Simulation summary

- Sr₂MnTeO₆ in Fm3̄m: BEEF-vdW (remark: not the ground state) total magnetic moment per atom 0.50 μ_B/atom
- Sc₃Cu₂Al in P4/mmm: rSCAN calculated bandgap energy 0.00 eV